DFT results

PBEsol predicts that Ca₂PtRh₃ (R-3m, no. 166) has a basal-plane ρλ of 11.84 10⁻¹⁶ Ω m², an out-of-plane (c-axis) ρλ product of 11.98 10⁻¹⁶ Ω m², a polycrystalline Poisson's ratio ν (Hill average) of 0.303, a vL (polycrystal) of 5.022 km s⁻¹, a polycrystalline transverse sound velocity of 2.668 km s⁻¹ and a ΘD (elastic) of 342.1 K.

r2SCAN+SOC predicts that Zr₂CO (R-3m, no. 166) has a basal-plane ρλ of 9.611 10⁻¹⁶ Ω m² and an out-of-plane (c-axis) ρλ product of 30.40 10⁻¹⁶ Ω m².

PBEsol gives RuIr2 (I4/mmm) a basal-plane ρλ of 4.108 10⁻¹⁶ Ω m² and an out-of-plane (c-axis) ρλ product of 5.851 10⁻¹⁶ Ω m².

PBEsol gives Ti2Au3Ag (P4mm) a basal-plane ρλ of 21.87 10⁻¹⁶ Ω m² and an out-of-plane (c-axis) ρλ product of 36.09 10⁻¹⁶ Ω m².

r2SCAN gives LaLu₂Zn (P4mm, no. 99) a basal-plane ρλ of 17.07 10⁻¹⁶ Ω m² and an out-of-plane (c-axis) ρλ product of 31.07 10⁻¹⁶ Ω m².

vdW-DF-C09 gives HfIn2 (P4/mmm) a basal-plane ρλ of 9.370 10⁻¹⁶ Ω m² and an out-of-plane (c-axis) ρλ product of 16.82 10⁻¹⁶ Ω m².

r2SCAN gives BaIrZnIn (R3m, no. 160) a basal-plane ρλ of 16.18 10⁻¹⁶ Ω m² and an out-of-plane (c-axis) ρλ product of 29.70 10⁻¹⁶ Ω m².

PBEsol gives Al₂PtPd (P4/mmm, no. 123) a basal-plane ρλ of 8.279 10⁻¹⁶ Ω m², an out-of-plane (c-axis) ρλ product of 8.386 10⁻¹⁶ Ω m² and a polycrystalline Poisson's ratio ν (Hill average) of 0.390.